Computed values

## Nb12Bi3Sb (Pmmm)
r²SCAN results
elastic constant (C11): 312 GPa
elastic constant (C12): 101 GPa
elastic constant (C13): 102 GPa
elastic constant (C22): 312 GPa
elastic constant (C23): 101 GPa
elastic constant (C33): 311 GPa

## Ba4BiO6 (R-3c)
r²SCAN results
quadrupole coupling size (O): 4.11 MHz
highest NQR line (O): 1.21 MHz

## CsCd2VCl8 (P-1)
HSE06 results
sizes of the largest moments within atomic spheres (V): 1.74 μB

## BaCa2Zn (Immm)
r²SCAN results
volume: 38.3 Å³ per atom